Simulation summary

DFT-PBE run on SnGe2SiO8 (Cmm2), -2% biaxial strain in the (001) plane finished: conduction-band effective mass = 0.24 m₀
PW91 run on trigonal SeTeZn2 (#156) finished: conduction-band effective mass = 0.09 m₀
DFT (r2SCAN) run on monoclinic Cd5PbS3Se3 (#8) finished: conduction-band effective mass = 0.22 m₀
DFT-PBE run on orthorhombic HfO10Sc4Zr (#38) finished: conduction-band effective mass = 2.16 m₀
PBE+D3(BJ) run on tetragonal Cl3Cs2I3Pb2 (#115) finished: conduction-band effective mass = 0.36 m₀
DFT-PBEsol run on trigonal K3NaO6Se2 (#147) finished: conduction-band effective mass = 1.36 m₀
DFT (r2SCAN) run on monoclinic AlCl3 (#12), at 2 GPa finished: conduction-band effective mass = 0.82 m₀
DFT-PBEsol run on tetragonal Mg2SSe (#123) finished: conduction-band effective mass = 0.31 m₀
r²SCAN+D3(BJ) run on monoclinic Al2Ga6S2Se3Te3 (#6), at 4.5 GPa finished: conduction-band effective mass = 0.50 m₀
mBJ run on triclinic Hf2Mg4N8SiSn (#1) finished: conduction-band effective mass = 0.46 m₀
DFT-PBE run on PbSb2O6 (R-3m), at 3 GPa finished: conduction-band effective mass = 2.71 m₀
DFT-PBEsol run on rhombohedral LiNaNb2O6 (#146) finished: conduction-band effective mass = 1.53 m₀
LDA+U run on cubic BaLiO6ScTe (#216) finished: conduction-band effective mass = 1.03 m₀
GLLB-SC run on monoclinic C8Si7Sn (#6), +4.5% shear strain between [010] and [100] finished: conduction-band effective mass = 0.37 m₀
r²SCAN+rVV10 run on tetragonal CsF4LiZn (#123) finished: conduction-band effective mass = 0.55 m₀
DFT-PBE run on orthorhombic AlB2InP4 (#38), +2% uniaxial strain along [001], other dimensions held finished: conduction-band effective mass = 0.52 m₀